Simulation summary

With RPBE ΔSCF on r2SCAN+rVV10 geometries, we obtain for a surface Co atom (bonded to 9 Co, and to Cl of the adsorbate; 0.1 Å above the adsorbate-free surface's top heavy atom; one of 3 alike) beside reacted SiMe3Cl (split into C2H6Si (on Co), CH3 (on Co) and Cl (on Co)) on clean Co(0001) surface (coverage = 1.19/nm2) (remark: its lab check passed, but had no case like this; other products may be lower; about the mean of a spin-split line) a core-level Co 2p3/2 binding-energy shift (relative to the substrate's own line) of -0.18 eV.